compound; symmetry; method; remark; result
HfTiPdCu; P4mm; DFT (LDA); doubtful; mean Fermi velocity 3.732 10⁵ m/s
NbVCo2; P4/mmm; DFT (PBEsol); -; "mean Fermi velocity 2.295 10⁵ m/s; spin polarisation near the Fermi level 23.11 %; largest spin moment on one atom 0.334 μB"
CaPb; P4/mmm; DFT (r2SCAN); doubtful; mean Fermi velocity 10.02 10⁵ m/s
CaY2Pd; P4/mmm; DFT (PBEsol); doubtful; mean Fermi velocity 3.016 10⁵ m/s
Sr2RhGa; R3m; r2SCAN+D3(BJ); doubtful; mean Fermi velocity 4.055 10⁵ m/s
ZrAu2Al; Fm-3m; DFT (r2SCAN); -; mean Fermi velocity 7.578 10⁵ m/s
AuCuSnBi; P3m1; DFT (r2SCAN); doubtful; mean Fermi velocity 8.304 10⁵ m/s
Sc2HfGa; P4/mmm; PBEsol+SOC; doubtful; mean Fermi velocity 2.725 10⁵ m/s
LaYNiCu; Amm2; DFT (LDA); doubtful; mean Fermi velocity 3.099 10⁵ m/s
VPd; P4/nmm; DFT (LDA); doubtful; mean Fermi velocity 2.786 10⁵ m/s
ordered Hf0.5Zr0.5N; P-6m2; DFT (r2SCAN); doubtful; mean Fermi velocity 4.725 10⁵ m/s
TiMoAl2; Imm2; DFT (LDA); -; mean Fermi velocity 2.584 10⁵ m/s
ZnAl3; P4/mmm; hybrid DFT (HSE06); doubtful; mean Fermi velocity 11.75 10⁵ m/s
CaLa; P4/nmm; MS-B86bl; doubtful; mean Fermi velocity 3.019 10⁵ m/s
YbPb3; Pm-3m; DFT (PBEsol); doubtful; mean Fermi velocity 4.585 10⁵ m/s
BaPt3; R-3m; optPBE-vdW; doubtful; mean Fermi velocity 5.698 10⁵ m/s